monoclinic MgPb4Se5 (010) (C2/m), 8.4 Å thick
functional: optPBE-vdW
electron affinity: 3.64 eV

rhombohedral Fe4Ni (10-11) (R-3m), 6.3 Å thick
functional: BEEF-vdW
work function φ: 4.51 eV

rhombohedral Mn2TiCrTe6 (R3), neutral Te vacancy defect (Vac_Te) (site 2 of 2), 30-atom simulation cell, with respect to the elemental phases
functional: LDA
remark: doubtful: it includes the strain energy of another functional's geometry
formation enthalpy: 1.97 eV

orthorhombic NaGaO2 (010) (Pna2_1), 3.6 Å thick
functional: HSE03
remark: doubtful: it includes the strain energy of another functional's geometry
E_surf: 1.13 J/m²

Au4CuGa, film, in (010) orientation,, ~11 Å thick ({001} of the parent tetragonal lattice), outermost Au replaced by Pt
functional: PBEsol
work function φ: 5.61 eV

trigonal Nb2Sn2S7Se (P3m1)
functional: r2SCAN+D3(BJ)
electronic density of states near the Fermi level (within about 0.4 eV): 0.327 states/eV per atom

tetragonal Ba2AuO4 (001) (I4/mmm), 6.4 Å thick
functional: HSE12s
theoretical E_gap: 0.00 eV

tetragonal MgHgSe2 (I-42d), Ga-for-Mg substitution (Ga_Mg), 1 out of 10
functional: PET-MAD-S 1.6 (machine-learned potential)
substitution energy: 1.44 eV

tetragonal Fe4CoPt2Ni (P4mm)
functional: PBEsol
bulk elastic modulus: 223 GPa

orthorhombic SnGe3O8 (Pmmm), N-for-O substitution (N_O) (site 3 of 4), 1 out of 32
functional: DD-RSH-CAM
theoretical maximum gap around the Fermi energy: 4.648 eV
theoretical occupied-unoccupied gap: 4.648 eV
net magnetic moment of the simulation cell (spin only): 1 Bohr magnetons
largest on-site spin moment: 0.733 Bohr magnetons

GaNbO4 (Pnc2), (110) surface, 8.5 Å film
functional: LAK
remark: doubtful: it includes the strain energy of another functional's geometry
E_surf: 1.33 J/m²

monoclinic AcHO2 (P2_1/m)
functional: PBEsol
electron band mass: 0.38 m₀

PbZnSeTe (P3m1)
functional: HSE06+D3
theoretical E_g^dir: 0.806 eV
m_h* (harmonic average over directions): 0.471 m₀

wurtzite MnTe (11-20), 4.4 Å thick
functional: optB86b-vdW
remark: not the ground state
largest on-site spin moment: 4.321 Bohr magnetons

MgYIr4 (F-43m)
functional: HSE12s
electronic density of states near the Fermi level (within about 0.4 eV): 0.616 states/eV per atom

rutile MoO2 (110), 6.9 Å thick
functional: r2SCAN
E_surf: 1.32 J/m²